Compound	Symmetry	Method	Ratio of the lowest phonon gap's upper edge to its lower (1 if there is no gap) by r2SCAN	Top of the phonon spectrum by r2SCAN [cm⁻¹]	Lowest optical phonon at Γ (negative if imaginary) by r2SCAN [cm⁻¹]
Li8Ca3MgF16	P4mm	r2SCAN, harmonic	1	656	32